Formula & Case & Functional & Remark & Removal energy at the easiest site found, with any ligands taken from the surface [eV] \\
\hline
bare W(110) following chlorine adsorption, 14.2 × 10¹⁴ cm⁻² Cl added & removal of one surface atom as WCl5(g), 0.85 nm² slab cell & rev-vdW-DF2//r2SCAN+rVV10 & not checked against measurements; a rebuilt layer, which a real surface needn't reach; an upper bound & 1.06 \\
AlN(10-10), with one F on each top Al and one H on each top N, after adsorbing 4.3 HF per nm² & removal of one surface atom as NH3(g), 0.93 nm² slab cell & r2SCAN+rVV10 & not checked against measurements; a rebuilt layer, which a real surface needn't reach; an upper bound & 1.74 \\
initially bare α-quartz SiO2(0001), closed by siloxane bridges, after replacing 7.0 O per nm² by 2 F each & removal of one surface atom as SiF4(g), 1.44 nm² cell & rev-vdW-DF2//r2SCAN+rVV10 & not checked against measurements; a rebuilt layer, which a real surface needn't reach; an upper bound & 1.54 \\
Ir(111), with a quarter layer of O in fcc hollows (2×2) & removal of one surface atom as Ir(g), 1.02 nm² slab cell & RPBE//r2SCAN+rVV10 & not checked against measurements; an upper bound & 7.22 \\
Si(100)-(2×1) surface with every dimer terminated by one H per atom, loaded with 3.4 HCl/nm² & removal of one surface atom as SiCl3(g), 1.18 nm² slab cell & RPBE//r2SCAN+rVV10 & not checked against measurements; a rebuilt layer, which a real surface needn't reach; an upper bound & 2.10 \\
initially bare TiN(100), after adsorbing 22.4 F per nm² & removal of one surface atom as TiF4(g), 0.71 nm² cell & rev-vdW-DF2//r2SCAN+rVV10 & not checked against measurements; a rebuilt layer, which a real surface needn't reach; an upper bound; the slab may be too thin & 2.58 \\
clean C(100)-(2×1) surface of diamond, with symmetric dimers, after uptake of 11.9 F atoms/nm² & removal of one surface atom as CF4(g), 1.01 nm² slab cell & HSE06//r2SCAN+rVV10 & not checked against measurements; an upper bound; r2SCAN+rVV10's magnetism here may be an artefact & 7.26 \\
initially uncovered monoclinic-phase ZrO2 (-111) facet following adsorption of 10.5 HBr per square nanometre & removal of one surface atom as ZrBr4(g), 1.33 nm² slab cell & RPBE//r2SCAN+rVV10 & not checked against measurements; a rebuilt layer, which a real surface needn't reach; an upper bound & -0.14 \\